Calculated properties

formula; symmetry; case; theory; remark; result
bromellite (beryllium oxide); -; boron-vacancy pair (BBe–VO), in the q = +1 charge state; DFT (r2SCAN); such values missed their lab check; "initial-state O 1s binding-energy shift from the perfect crystal (mean over 3 atoms 2.0 Å from the defect's centre) 1.56 eV; initial-state O 1s binding-energy shift from the perfect crystal (mean over 6 atoms 2.8 Å from the defect's centre) 0.68 eV; initial-state O 1s binding-energy shift from the perfect crystal (mean over 3 atoms 3.3 Å from the defect's centre) 0.64 eV"
beta-Ga2O3; C2/m; Be on Ga's site next to a vacancy of O, charge -1, on the O site with 3 Ga at 1.84 to 1.94 Å and the Ga site with 6 O at 1.94 to 2.07 Å; DFT (r2SCAN); such values missed their lab check; "initial-state O 1s binding-energy shift from the perfect crystal (mean over 2 atoms 1.9 Å from the defect's centre) -0.30 eV; initial-state O 1s binding-energy shift from the perfect crystal (mean over 2 atoms 2.5 Å from the defect's centre) -0.99 eV; initial-state O 1s binding-energy shift from the perfect crystal (one atom 2.7 Å from the defect's centre) -0.40 eV; initial-state O 1s binding-energy shift from the perfect crystal (mean over 2 atoms 3.1 Å from the defect's centre) -0.39 eV; initial-state O 1s binding-energy shift from the perfect crystal (one atom 3.3 Å from the defect's centre) -0.24 eV; initial-state O 1s binding-energy shift from the perfect crystal (mean over 2 atoms 3.7 Å from the defect's centre) -0.59 eV"
monoclinic ZrO2; P21/c; N on O's site next to Ti on Zr's site, charge +3, on the O site with 3 Zr at 2.05 to 2.16 Å; DFT (r2SCAN); such values missed their lab check; "initial-state O 1s binding-energy shift from the perfect crystal (one atom 3.2 Å from the defect's centre, the higher in value of 2 sorts there) 0.78 eV; initial-state O 1s binding-energy shift from the perfect crystal (one atom 3.3 Å from the defect's centre) 0.47 eV; initial-state O 1s binding-energy shift from the perfect crystal (mean over 2 atoms 3.4 Å from the defect's centre, the lower in value of 2 sorts there) 0.49 eV; initial-state O 1s binding-energy shift from the perfect crystal (one atom 3.4 Å from the defect's centre, the higher in value of 2 sorts there) 0.60 eV; initial-state O 1s binding-energy shift from the perfect crystal (one atom 4.2 Å from the defect's centre) 0.83 eV"
α-quartz germanium dioxide; P3121; fluorine-hydrogen pair (F_O–H_i), in the q = 0 charge state; DFT (r2SCAN); such values missed their lab check; "initial-state O 1s binding-energy shift from the perfect crystal (one atom 3.2 Å from the defect's centre) 0.09 eV; initial-state O 1s binding-energy shift from the perfect crystal (one atom 3.3 Å from the defect's centre) -0.10 eV; initial-state O 1s binding-energy shift from the perfect crystal (one atom 3.4 Å from the defect's centre, the lower in value of 2 sorts there) -0.25 eV; initial-state O 1s binding-energy shift from the perfect crystal (one atom 3.4 Å from the defect's centre, the higher in value of 2 sorts there) 0.01 eV; initial-state Ge 2p binding-energy shift from the perfect crystal (one atom 3.4 Å from the defect's centre) 0.11 eV; initial-state O 1s binding-energy shift from the perfect crystal (one atom 3.6 Å from the defect's centre) -0.10 eV"
α-alumina; -; germanium-hafnium pair (GeAl–HfAl), in the q = -2 charge state; DFT (r2SCAN); such values missed their lab check; "initial-state O 1s binding-energy shift from the perfect crystal (mean over 3 atoms 2.0 Å from the defect's centre) -1.36 eV; initial-state O 1s binding-energy shift from the perfect crystal (mean over 3 atoms 2.6 Å from the defect's centre) -1.06 eV; initial-state O 1s binding-energy shift from the perfect crystal (mean over 3 atoms 3.2 Å from the defect's centre) -0.94 eV; initial-state O 1s binding-energy shift from the perfect crystal (one atom 4.2 Å from the defect's centre) -0.32 eV; initial-state O 1s binding-energy shift from the perfect crystal (mean over 3 atoms 6.1 Å from the defect's centre) -1.21 eV"
HfZrO4 (HZO); Pc; lanthanum-strontium pair (LaZr–SrHf), ferroelectric orthorhombic phase with alternating (001) planes of Hf and Zr, q = -1; DFT (r2SCAN); such values missed their lab check; "initial-state O 1s binding-energy shift from the perfect crystal (one atom 1.7 Å from the defect's centre) 2.47 eV; initial-state O 1s binding-energy shift from the perfect crystal (one atom 1.9 Å from the defect's centre) -0.40 eV; initial-state O 1s binding-energy shift from the perfect crystal (one atom 2.3 Å from the defect's centre) -0.51 eV; initial-state O 1s binding-energy shift from the perfect crystal (one atom 2.8 Å from the defect's centre) -0.39 eV; initial-state O 1s binding-energy shift from the perfect crystal (one atom 3.0 Å from the defect's centre, the lower in value of 2 sorts there) -0.57 eV; initial-state O 1s binding-energy shift from the perfect crystal (one atom 3.0 Å from the defect's centre, the higher in value of 2 sorts there) -0.44 eV"
bixbyite In2O3; Ia-3; Ga on In's site next to Zr on In's site, charge +1, on the In site with 6 O at 2.18 Å and the In site with 6 O at 2.13 to 2.23 Å; DFT (r2SCAN); such values missed their lab check; "initial-state O 1s binding-energy shift from the perfect crystal (one atom 3.0 Å from the defect's centre, the lower in value of 2 sorts there) 0.27 eV; initial-state O 1s binding-energy shift from the perfect crystal (one atom 3.0 Å from the defect's centre, the higher in value of 2 sorts there) 0.38 eV; initial-state O 1s binding-energy shift from the perfect crystal (one atom 3.6 Å from the defect's centre) 0.40 eV; initial-state O 1s binding-energy shift from the perfect crystal (one atom 3.7 Å from the defect's centre, the lower in value of 2 sorts there) 0.39 eV; initial-state O 1s binding-energy shift from the perfect crystal (one atom 3.7 Å from the defect's centre, the higher in value of 2 sorts there) 0.48 eV; initial-state O 1s binding-energy shift from the perfect crystal (one atom 3.8 Å from the defect's centre) 0.21 eV"
monoclinic HfO2; P21/c; N on O's site next to Sr on Hf's site, charge +3, on the O site with 3 Hf at 2.04 to 2.14 Å; DFT (r2SCAN); such values missed their lab check; "initial-state O 1s binding-energy shift from the perfect crystal (one atom 1.6 Å from the defect's centre) 4.67 eV; initial-state O 1s binding-energy shift from the perfect crystal (one atom 1.7 Å from the defect's centre) 4.74 eV; initial-state O 1s binding-energy shift from the perfect crystal (one atom 2.9 Å from the defect's centre, the 3rd highest in value of 3 sorts there) 0.17 eV; initial-state O 1s binding-energy shift from the perfect crystal (one atom 2.9 Å from the defect's centre, the 2nd highest in value of 3 sorts there) 0.29 eV; initial-state O 1s binding-energy shift from the perfect crystal (one atom 2.9 Å from the defect's centre, the highest in value of 3 sorts there) 1.09 eV; initial-state O 1s binding-energy shift from the perfect crystal (one atom 3.1 Å from the defect's centre) 0.95 eV"